DFT results

| formula | symmetry | functional | result |
|---|---|---|---|
| Ga1 Si1 | I-4m2 | LAK | density of states within about 0.2 eV of the Fermi level 0.403 states/eV per atom; mean Fermi velocity 11.69 10⁵ m/s |
| InGaAlN3 | Cc | PBEsol | volume 12.3 Å³/atom |